At the GGA-PBE level, TiHf3O8 (P2/m, No. 10) (+0.5% biaxial strain parallel to (100)) shows an a-axis lattice constant of 4.779 Å, a unit-cell edge length b of 3.202 Å, a lattice parameter c of 9.672 Å, a density of 7.981 g/cm³, an average nearest-neighbor distance ⟨d_NN⟩ of 2.050 Å and a smallest first-neighbour distance of titanium of 1.967 Å.

At the GGA-PBEsol level, Ba2HgFeS4 (P4/mmm) (-1% biaxial strain in the (110) plane) shows an a-axis lattice constant of 4.529 Å, a lattice parameter c of 10.48 Å, a density of 5.092 g/cm³, an average nearest-neighbor distance ⟨d_NN⟩ of 2.510 Å, a smallest first-neighbour distance of sulfur of 2.265 Å and a longest S bond length in the first coordination shell of 2.363 Å.

At the GGA-PBE level, CsNaF2 (R-3m) shows an a-axis lattice constant of 3.806 Å, a lattice parameter c of 19.23 Å, a density of 4.003 g/cm³, an average nearest-neighbor distance ⟨d_NN⟩ of 2.631 Å, a smallest first-neighbour distance of cesium of 2.944 Å and a longest Cs bond length in the first coordination shell of 2.944 Å.

According to r²SCAN+D3(BJ), Hf2ZrS5Se (P3m1) (+0.75% biaxial strain in the (0001) plane) has an a-axis lattice constant of 3.684 Å, a lattice parameter c of 17.67 Å, a density of 5.494 g/cm³, an average nearest-neighbor distance ⟨d_NN⟩ of 2.564 Å, a smallest first-neighbour distance of sulfur of 2.536 Å and a longest S bond length in the first coordination shell of 2.566 Å.

According to r²SCAN, AlGaAsP (Cm, No. 8) (-1.5% strain applied along the [100] axis) has an a-axis lattice constant of 6.719 Å, a unit-cell edge length b of 11.87 Å, a lattice parameter c of 6.809 Å, a density of 3.929 g/cm³, an average nearest-neighbor distance ⟨d_NN⟩ of 2.379 Å and a smallest first-neighbour distance of gallium of 2.348 Å.

At the GGA-PBE level, Cd3S2Te (P3m1) shows an a-axis lattice constant of 4.346 Å, a lattice parameter c of 10.71 Å, a density of 5.014 g/cm³ and an average nearest-neighbor distance ⟨d_NN⟩ of 2.609 Å.

At the rev-vdW-DF2 level, h-boron nitride (P6_3/mmc, No. 194) (+3% biaxial strain parallel to (0001)) shows an a-axis lattice constant of 2.585 Å, a lattice parameter c of 6.578 Å, a density of 2.165 g/cm³, an average nearest-neighbor distance ⟨d_NN⟩ of 1.493 Å, a smallest first-neighbour distance of nitrogen of 1.493 Å and a longest N bond length in the first coordination shell of 1.493 Å. As measured, unstrained BN (hexagonal (h-BN), P63/mmc) has a = 2.504, c = 6.661 Å. As measured, unstrained BN (layered, graphite-like, P63/mmc) has a density of 2.25 g/cm³.

At the rev-vdW-DF2 level, SnGeO2 (Cmc2_1, No. 36) shows an a-axis lattice constant of 4.701 Å, a unit-cell edge length b of 4.902 Å, a lattice parameter c of 11.45 Å, a density of 5.621 g/cm³ and an average nearest-neighbor distance ⟨d_NN⟩ of 1.985 Å.